Task: estimate the DFT (r2SCAN) result for KAcPtO3 (C2/m).
Answer: formation energy per atom -2.12 eV/atom

Task: estimate the DFT (r2SCAN) result for VMnAs2 (Pmc2_1, orthorhombic).
Answer: maximum sphere-projected spin moment 3.53 Bohr magnetons and E(best non-AM order) − E(best AM order) -55 meV per magnetic atom

Q: What does DFT (r2SCAN) give for CaPd2Si2 (P4/nmm, tetragonal)?
A: The unscreened free-electron (Drude) plasma energy is 5.45 eV, the lowest bare plasma energy over all polarisations is 3.98 eV, the lowest-energy plasmon is 14.88 eV, the plasmonic FOM (−Re ε/Im ε) at 633 nm is 1.1, the percentage of solar radiation absorbed by an opaque slab is 30 % and the visible light transmittance of a 10 nm film is 40 %.

Task: estimate the DFT (r2SCAN) result for Ni7Si3 (C2/m, monoclinic).
Answer: intensity reflection coefficient at 450 nm 49 %, intensity reflection coefficient at 550 nm 54 %, intensity reflection coefficient at 633 nm 58 % and intensity reflection coefficient at 650 nm 58 %

Task: estimate the r2SCAN+U+rVV10 shifted to the HSE06 gap result for CsTlFe2Br8 (P-1, triclinic).
Answer: long-wavelength limit of the optical refractive index n∞ 1.89, high-frequency dielectric constant 3.58, real part of the complex refractive index at 589 nm 2.00, zero-frequency electronic birefringence Δn(0) 0.058, birefringence (λ = 589 nm) 0.074 and Abbe number Vd 8.4

Task: estimate the DFT (r2SCAN) result for Na2BiPuO6 (R3, rhombohedral).
Answer: magnitude of ms(Pu) with SOC 1.15 Bohr magnetons

Task: estimate the r2SCAN with spin–orbit coupling result for FrK2Cu3P2 (R-3m, rhombohedral).
Answer: valence-band spin splitting Δv 0.00 meV, linear-in-k valence-band spin-splitting parameter 0.00 eV Å, spin splitting ΔCB 0.00 meV and coefficient α of the linear-in-k spin splitting in the conduction band 0.00 eV Å

Q: What does DFT (r2SCAN) give for La3Zn9Al2 (Immm, orthorhombic)?
A: The interband imaginary permittivity ε″ at 0.5 eV is 79, the interband imaginary permittivity ε″ at 0.75 eV is 57, the interband imaginary permittivity ε″ at 1 eV is 41, the interband imaginary permittivity ε″ at 1.25 eV is 35, the interband imaginary permittivity ε″ at 1.5 eV is 33 and the interband imaginary permittivity ε″ at 2 eV is 29.